TiN(111) terminated by a full O overlayer where the next N plane would sit, with one H per three O, reaction CoCp(CO)2 → Co(C5H5)(CO)* + CO (CoCp(CO)2 = dicarbonyl(cyclopentadienyl)cobalt), 0.93 nm² supercell | rev-vdW-DF2//r²SCAN+rVV10 (remark: not checked against measurements) | overall energy change of reaction from isolated reactants to isolated products: 1.21 eV
clean Cu(111), reaction [C4H9S]* + AlH3(NMe3) → [C4H9S]AlH3* + NMe3 (AlH3(NMe3) = trihydrido(trimethylamine)aluminium) at a full inhibitor layer of butanethiol (bound by BuSH → C4H9S* + ½ H2; 6.1 per nm²), 1.48 nm² slab cell, gas phase at 10 Pa | transition-state theory on r²SCAN+rVV10 (remark: not checked against measurements; a higher saddle may lie on the way; with estimated vibrations) | log10 of the pre-exponential factor for the reaction from the adsorbed state in s⁻¹ at 250 °C: 12.3 | log10 k_fwd (k_fwd in s⁻¹, adsorbed reactant) at 250 °C: -10.9
F-terminated amorphous HfO₂ (6.7 F nm⁻²), reaction Ru(dmbd)(CO)3 → Ru(dmbd)(CO)2* + CO (Ru(dmbd)(CO)3 = tricarbonyl(2,3-dimethylbutadiene)ruthenium), 1.19 nm² slab cell, gas phase at 10 Pa | transition-state theory on ωB97M-V//r²SCAN+rVV10 (remark: r2SCAN+rVV10 missed its lab check on sticking probabilities; one patch of a glass that a learned potential made; the slab has a lower form) | log10 of the net turnover frequency in s⁻¹ at 150 °C, neglecting competing reactions: -3.1 | log10 of the net turnover frequency in s⁻¹ at 250 °C, neglecting competing reactions: -2.9 | log10 of the net turnover frequency in s⁻¹ at 350 °C, neglecting competing reactions: -2.7 | log10 of the net turnover frequency in s⁻¹ at 450 °C, neglecting competing reactions: -2.5
bare W(110), reaction HfCl4 → HfCl3* + Cl* at a full inhibitor layer of phenylphosphonic acid (bound by PhPO3H2 → PC6H6O3* + ½ H2; 2.0 per nm²), less one molecule per cell,, 1.48 nm² cell, gas at 10 Pa | transition-state theory on r²SCAN+rVV10 (remark: not checked against measurements; other bonds change too; with estimated vibrations) | log10 of the net turnover frequency in s⁻¹ at 150 °C, neglecting competing reactions: 4.2 | log10 of the net turnover frequency in s⁻¹ at 250 °C, neglecting competing reactions: 4.1 | log10 of the net turnover frequency in s⁻¹ at 350 °C, neglecting competing reactions: 3.9
non-crystalline SiO₂ with 4.1 surface OH groups per square nanometer, reaction O-[C5H10F3Si]* + MoCl5 → O-MoCl4* + [C5H10F3Si]Cl at a full inhibitor layer of (dimethylamino)dimethyl(3,3,3-trifluoropropyl)silane (bound by SiMe2(C2H4CF3)(NMe2) + H* → SiC5H10F3* + C2H7N; 2.1 per nm²), less one molecule per cell,, 1.45 nm² supercell | optB88-vdW//r²SCAN+rVV10 (remark: not checked against measurements; one patch of a glass that a learned potential made; the slab has a lower form) | apparent activation energy relative to the separated reactants: 1.23 eV | ΔE‡ (from the adsorbed state): 2.27 eV | ΔEr for forming the adsorbed products from the non-interacting reactants: 0.09 eV | overall energy change of reaction from isolated reactants to isolated products: 0.20 eV
hydroxylated hexagonal La2O3(0001), with 10.0 OH per nm², reaction O-H* + Ru(EtCp)2 → O-Ru(EtCp)* + EtCpH (Ru(EtCp)2 = bis(ethylcyclopentadienyl)ruthenium) at a full inhibitor layer of butanethiol (bound by BuSH + OH* → C4H9S* + H2O; 5.8 per nm²), less one molecule per cell,, 1.20 nm² cell, gas at 10 Pa | transition-state theory on rev-vdW-DF2//r²SCAN+rVV10 (remark: not checked against measurements; from a constrained structure, not a true saddle; the final products' energy is unknown; the slab has a lower form; the surface has many forms, and lower ones may exist; with estimated vibrations) | log10 of the net turnover frequency in s⁻¹ at 150 °C, neglecting competing reactions: -78.1 | log10 of the net turnover frequency in s⁻¹ at 250 °C, neglecting competing reactions: -63.5 | log10 of the net turnover frequency in s⁻¹ at 350 °C, neglecting competing reactions: -53.5
clean Ru(0001), reaction MoO2Cl2 → MoO2Cl* + Cl* at a full inhibitor layer of butanal (bound by butanal → C4H7O* + ½ H2; 3.8 per nm²), 1.57 nm² slab cell, gas phase at 10 Pa | transition-state theory on r²SCAN+rVV10 (remark: not checked against measurements; from a constrained structure, not a true saddle; no saddle was found; the product can fall back, so it assumes a further step that takes 1 s; with estimated vibrations) | log10 of the net turnover frequency in s⁻¹ at 250 °C, neglecting competing reactions: -0.6 | log10 of the net turnover frequency in s⁻¹ at 400 °C, neglecting competing reactions: -3.2 | log10 of the net turnover frequency in s⁻¹ at 550 °C, neglecting competing reactions: -5.0
amorphous WO3 with 4.1 OH per nm² (a model of tungsten's native oxide), carrying the product of O-H* + Ru(acac)2(CO)2 → O-Ru(acac)(CO)2* + Hacac, H2 adsorbed, 1.46 nm² slab cell, gas phase at 10 Pa | transition-state theory on rev-vdW-DF2//r²SCAN+rVV10 (remark: not checked against measurements; one patch of a glass that a learned potential made; the precursor's own reaction is doubtful) | log10(θ) at adsorption-desorption equilibrium for the intact molecule, 250 °C, reactions ignored: -8.5
clean CoSi₂(111) surface with Si-Co-Si trilayer termination, reaction [C5H14NSi]* + Ru(tmm)(CO)3 → [C5H14NSi]Ru(tmm)(CO)2* + CO (Ru(tmm)(CO)3 = tricarbonyl(trimethylenemethane)ruthenium) at a full inhibitor layer of (dimethylamino)trimethylsilane (bound by SiMe3(NMe2) → SiC5H14N* + H*; 2.7 per nm²), less one molecule per cell,, 1.10 nm² slab cell, gas phase at 10 Pa | transition-state theory on optB88-vdW//r²SCAN+rVV10 (remark: not checked against measurements; from a constrained structure, not a true saddle; with estimated vibrations) | log10 k_fwd (k_fwd in s⁻¹, adsorbed reactant) at 250 °C: -16.9